Calculated properties

With r2SCAN+rVV10, we obtain for CsGeP (P63mc) an in-plane (ab) electron effective mass of 0.30 mₑ and a me* along c of 2.3 mₑ.

With DFT-r2SCAN, we obtain for orthorhombic Al3Pd2Sr3 (Pnma, orthorhombic) a calculated band gap of 0.00 eV.

Calculations on tetragonal ScAgTe2 (P-4m2, tetragonal) with r2SCAN+rVV10 yield a Te 5p PDOS per atom integrated over occupied states of 4.6 and a centroid of the occupied Te 5p PDOS (E_VBM = 0) of -1.80 eV.

Calculations on ZnNiGeO4 (Cmcm) with DFT-HSE06 yield a calculated band gap of 3.56 eV.

With DFT-r2SCAN, we obtain for orthorhombic Ba3SiN3H (Cmce, orthorhombic) an electron effective mass along the b axis of 1.0 mₑ, a me*[100] of 2.2 mₑ and a me* along c of 3.8 mₑ.

Calculations on orthorhombic Ni7Co5 (Cmmm, orthorhombic) with DFT-r2SCAN yield a C44 of 151 GPa, a C55 of 152 GPa and a C66 of 54.5 GPa.

With DFT-r2SCAN, we obtain for orthorhombic InMn2Zr2 (Cmmm, orthorhombic) an unscreened plasma energy of the conduction electrons of 3.65 eV, an unscreened plasma energy (minimum over polarisation directions) of 2.43 eV, a position of the lowest plasmon resonance of 14.23 eV, a plasmonic figure of merit −ε′/ε″ at 633 nm of 0.03, a solar absorptance of an opaque sample of 43 % and a luminous transmittance T_lum for a 10 nm thin film of 22 %.

Calculations on PbSnCl6 (R-3) with DFT-HSE06 yield a calculated direct band gap of 3.74 eV, a calculated electronic band gap Eg with SOC included of 3.44 eV and a calculated minimum direct band gap with spin-orbit coupling of 3.62 eV.

Calculations on triclinic C12H11CuIN3O (P-1, triclinic) with r2SCAN+rVV10 shifted to the HSE06 gap yield a RI at 589 nm (vibration direction 36° from a) of 1.86, an index of refraction at 589 nm for light polarized 35° from the c-axis of 1.96 and a refractive index for 589 nm light polarised at an angle of 16° to the b-axis of 2.03.

Calculations on ScRuCuZn (Pmmm) with DFT-r2SCAN yield an unscreened plasma energy of the conduction electrons of 3.56 eV, an unscreened plasma energy (minimum over polarisation directions) of 3.07 eV, a position of the lowest plasmon resonance of 13.94 eV, a plasmonic figure of merit −ε′/ε″ at 633 nm of 0.05, a solar absorptance of an opaque sample of 40 % and a luminous transmittance T_lum for a 10 nm thin film of 19 %.

Calculations on orthorhombic PuBa2RbBr8 (Pmmm, orthorhombic) with r2SCAN+rVV10 yield a μ0M of 0.14 T.

With DFT-r2SCAN, we obtain for monoclinic Ga2CuCaBa2F14 (C2/c, monoclinic) a Pugh's ratio B/G of 2.01, a P-wave velocity VP of 4.62 km s⁻¹, a shear-wave speed cs of 2.53 km s⁻¹, an average sound velocity of 2.82 km s⁻¹, a T_Debye of 353 K and a κL,min of 0.95 W m⁻¹ K⁻¹.

Calculations on NbVCAs (P63mc) with DFT-r2SCAN yield a volume-specific absorption cross-section σ_abs/V of a small sphere in H₂O (400–700 nm) of 14 μm²/μm³ and a volume-specific absorption cross-section σ_abs/V of a small sphere in H₂O (700–1350 nm) of 4.7 μm²/μm³.

With DFT-r2SCAN, we obtain for monoclinic Y2TbLi3Se6 (C2/m, monoclinic) an average electron effective mass of 0.46 mₑ.

With r2SCAN+rVV10 shifted to the HSE06 gap, we obtain for AgCd2GaSe2S2 (Cm) a calculated energy difference ΔE (absorption onset minus band gap) of 0.04 eV, a threshold energy for direct absorption of 10 per micrometer of 3.20 eV, an α_dir(589 nm) of 4.4 per μm and a photovoltaic efficiency limit of a 0.5 μm film from direct optical transitions of 28.4 %.

Calculations on monoclinic RhPt2Se6 (C2/m, monoclinic) with r2SCAN+rVV10 yield a ΔHf of -0.46 eV/atom.

With DFT-r2SCAN, we obtain for tetragonal NiCeP2 (I-4m2, tetragonal) an intraband plasma frequency of 2.14 eV, an rms Fermi velocity ⟨v_F²⟩^(1/2) of 2.46 ×10⁵ m/s, an interconnect figure of merit ρλ of 27.8 ×10⁻¹⁶ Ω m², a lowest plasma frequency ωp of 1.98 eV, a largest principal plasma frequency of 2.21 eV and a resistivity × MFP along the best axis of 25.9 ×10⁻¹⁶ Ω m².

With DFT-r2SCAN, we obtain for CaZrTaIr2 (I-4m2) an electronic DOS at the Fermi energy of 0.54 per eV per atom.

With DFT-r2SCAN, we obtain for trigonal Ga6RhSr2 (P-3m1, trigonal) a ΔHf of -0.49 eV/atom.

With DFT-r2SCAN, we obtain for tetragonal Mn5V4Ti (P4/mmm, tetragonal) a C11 of 216 GPa, a C12 of 12.1 GPa, a C13 of 7.2 GPa, a C33 of 158 GPa, a C44 of 80.5 GPa and a C66 of 79.0 GPa.

Calculations on monoclinic YLaRb2Te4 (P2/m, monoclinic) with r2SCAN+rVV10 yield an electron effective mass at 4° from the a axis of 0.52 mₑ, an electron effective mass along the b axis of 0.53 mₑ and an electron effective mass at 4° from c* of 0.79 mₑ.

With DFT-r2SCAN, we obtain for monoclinic silver bismuth tungstate (AgBiW2O8) (C2/m, monoclinic) an energy spacing of the two uppermost valence bands of 0.02 eV.

With DFT-r2SCAN, we obtain for Ba3Sc2H2O5 (I4/mmm) an energy spacing of the two uppermost valence bands of 0.00 eV.

With DFT-r2SCAN, we obtain for cubic Zn4RuHf (F-43m, cubic) an n-type DOS effective mass of 4.1 mₑ, a conduction band effective density of states Nc at 300 K of 2.1e+20 cm⁻³, an energy difference between the first and second conduction bands of 0.23 eV, a mh* of 0.22 mₑ, a density of states effective mass of holes of 0.68 mₑ and a valence-band effective DOS at 300 K of 1.4e+19 cm⁻³.

With DFT-r2SCAN, we obtain for orthorhombic FeErB4 (Pbam, orthorhombic) a ρλ figure of merit along the worst transport axis of 49.9 ×10⁻¹⁶ Ω m².

With DFT-r2SCAN, we obtain for monoclinic BiCoZr3 (P2_1/m, monoclinic) (remark: metallic, and in good metals electrons carry most of the heat) a Pugh's ratio B/G of 2.33, a P-wave velocity VP of 4.36 km s⁻¹, a shear-wave speed cs of 2.28 km s⁻¹, an average sound velocity of 2.55 km s⁻¹, a T_Debye of 274 K and a κL,min of 0.65 W m⁻¹ K⁻¹.

Calculations on MgCd3S4 (P-43m) with r2SCAN+rVV10 yield a Cd 4d PDOS per atom integrated over occupied states of 10, a centroid of the occupied Cd 4d PDOS (E_VBM = 0) of -7.34 eV, a S 3p PDOS per atom integrated over occupied states of 5.3 and a centroid of the occupied S 3p PDOS (E_VBM = 0) of -1.83 eV.

With r2SCAN+rVV10, we obtain for monoclinic C6H8O4Zn (P2/c, monoclinic) an average net Bader charge per Zn atom of 1.39 e, an average net Bader charge per H atom of 0.03 e, an average net Bader charge per C atom of 0.56 e and an average net Bader charge per O atom of -1.26 e.

Calculations on orthorhombic Yb2LiF7 (Cmm2, orthorhombic) with DFT-r2SCAN yield an average volume per atom of 16.0 Å3/atom.

Calculations on tetragonal Pt5TiSc4 (P4/mmm, tetragonal) with DFT-r2SCAN yield an imaginary part of the interband dielectric function at 0.5 eV of 103, an imaginary part of the interband dielectric function at 0.75 eV of 34, an imaginary part of the interband dielectric function at 1 eV of 21, an imaginary part of the interband dielectric function at 1.25 eV of 14, an imaginary part of the interband dielectric function at 1.5 eV of 9.9 and an imaginary part of the interband dielectric function at 2 eV of 6.8.

With DFT-r2SCAN, we obtain for orthorhombic Ga2Ta (Cmcm, orthorhombic) an average net Bader charge per Ta atom of 0.77 e and an average net Bader charge per Ga atom of -0.38 e.

Calculations on tetragonal Fe2VSc (P4/mmm, tetragonal) with DFT-r2SCAN yield an imaginary part of the interband dielectric function at 3 eV of 14 and an imaginary part of the interband dielectric function at 5 eV of 8.3.